compound & symmetry & system & theory & frequency below which phonons contribute 50% of κ$_{L}$ in 100 nm grains [1/cm] & frequency below which phonons contribute 90% of κ$_{L}$ in 100 nm grains [1/cm] \\
\hline
LaFeTeO6 & P-31c & at 300 K & r2SCAN+U & 77 & 281 \\
FeO$_{6}$Sr$_{3}$Y & R-3c & temperature: 300 K & r2SCAN+U & 87 & 283 \\
NdS$_{6}$Tm$_{3}$ & P2$_{1}$/m & temperature: 600 K & DFT (r2SCAN) & 54 & 111 \\
Cl$_{8}$K$_{2}$Mg$_{3}$ & C2/m & temperature: 300 K & r2SCAN+rVV10 & 48 & 150 \\
BeCdS$_{2}$ & Pna2$_{1}$ & temperature: 300 K & DFT (r2SCAN) & 51 & 215 \\
cubic spinel zinc orthogermanate & Fd-3m & temperature: 300 K & DFT (r2SCAN) & 95 & 216 \\
Mn$_{2}$P$_{2}$Sr & I4/mmm & temperature: 600 K & DFT (r2SCAN) & 77 & 172 \\
ordered PtSe$_{1.5}$S$_{0.5}$ & P-3m1 & temperature: 600 K & r2SCAN+rVV10 & 69 & 130 \\